Calculations on Zn_Ge (next to 10 Mo) in monoclinic Ge3Mo5 (space group No. 15) (substituted fraction x = 1/12) with DFT-LDA yield a DOS near EF (about ±0.4 eV) of 0.613 states/eV per atom.

Calculations on Lu_Sn in diamond cubic Sn (substituted fraction x = 1/32) with HSE06 hybrid DFT yield a DOS near EF (about ±0.4 eV) of 0.182 states/eV per atom.

With HISS, we obtain for a neutral O interstitial in MgYPd5P2 (space group P4/mmm) (36-atom cell) a DOS near EF (about ±0.4 eV) of 0.186 states/eV per atom.

With SOGGA, we obtain for tetragonal ordered MnAl0.75Ga0.25Ge (space group No. 107) a DOS near EF (about ±0.4 eV) of 0.542 states/eV per atom, a spin polarization around the Fermi energy of -40.17 %, a largest single-site spin moment (m_max) of 1.726 μ_B and an E_mix (ref. MnGaGe and MnAlGe, both P4/nmm) of 0.658 meV per atom.

With DFT (PBEsol), we obtain for trigonal ordered In2.5Al0.5N2As (space group No. 156) a DOS near EF (about ±0.4 eV) of 0.187 states/eV per atom.

Calculations on Ti4CuAl3 (space group P3m1) with r2SCAN meta-GGA yield a DOS near EF (about ±0.4 eV) of 0.811 states/eV per atom.

With DFT (PBEsol), we obtain for Pb_Bi in tetragonal AsBiSc2Zr2 (space group No. 107) (substituted fraction x = 1/5) a DOS near EF (about ±0.4 eV) of 0.843 states/eV per atom.

Calculations on Eu2Ca4Sn3Pb5 (space group C2) with HSE06 hybrid DFT yield a DOS near EF (about ±0.4 eV) of 0.382 states/eV per atom, a spin polarization around the Fermi energy of 1.51 % and a largest single-site spin moment (m_max) of 7.009 μ_B.

With r2SCAN+D3(BJ), we obtain for monoclinic Pt4S3Se7V (space group No. 8) a DOS near EF (about ±0.4 eV) of 0.262 states/eV per atom, a spin polarization around the Fermi energy of 41.26 % and a largest single-site spin moment (m_max) of 1.673 μ_B.

Calculations on Ag substituting for Fe in Ba2FeWO6 (space group Fm-3m) (1 in 4) with MS1 yield a DOS near EF (about ±0.4 eV) of 0.196 states/eV per atom, a spin polarization around the Fermi energy of -81.11 %, a net μ_spin per cell of 12.94 μ_B and a largest single-site spin moment (m_max) of 3.885 μ_B.

With DFT (PBEsol), we obtain for orthorhombic ordered NbW1.5Mo0.5C3 (space group No. 25) a DOS near EF (about ±0.4 eV) of 0.455 states/eV per atom, a Voigt–Reuss–Hill shear modulus of 214.9 GPa, a VRH-averaged elastic modulus E of 536.9 GPa and a Hill-averaged Poisson ratio of 0.249.

Calculations on Bi_Mn in Cu3Au-type MnPt3 (substituted fraction x = 1/8) with HSE06 hybrid DFT (remark: doubtful) yield a DOS near EF (about ±0.4 eV) of 0.465 states/eV per atom.